{"compound": "Co-doped Σ19(331)[1-10] symmetric tilt GB of fcc Cu", "system": "most stable site, one solute atom per 1.11 nm²", "method": "r2SCAN meta-GGA", "r_min(Co–Cu) measured from the solute [Å]": 2.45, "Co solute charge from Bader analysis [e]": 0.20, "on-site moment of the Co solute by Hirshfeld population analysis [μ_B]": 1.85, "site volume of the Co solute from Voronoi tessellation [Å³]": 11.6}